Computed values

crystal; space group; functional; C13 [GPa]; C33 [GPa]; C44 [GPa]; VRH Poisson's ratio; isotropic aggregate V_P [km s⁻¹]; transverse sound velocity v_t of the polycrystalline aggregate [km s⁻¹]
RbNaCdSnCl6; R3; PBEsol; 20.45; 31.78; 8.89; 0.356; 3.407; 1.609